1. ordered Ga$_{0.25}$Al$_{1.75}$NAs (R3m, no. 160): SOGGA11 density of states within about 0.4 eV of the Fermi level 0.121 states/eV per atom
2. cubic perovskite BaNbO$_3$ (Pm-3m, no. 221): PBEsol density of states within about 0.4 eV of the Fermi level 0.248 states/eV per atom
3. YMnCoGe$_2$ (F222, no. 22): TM density of states within about 0.4 eV of the Fermi level 0.647 states/eV per atom, spin polarisation near the Fermi level 12.62 %, largest spin moment on one atom 3.040 μB
4. LaYMn2Ru2P4 (C222): MS0 density of states within about 0.4 eV of the Fermi level 0.524 states/eV per atom, energy of mixing from LaMnRuP2 and YMnRuP2 in the I-4m2 structure 15.52 meV/atom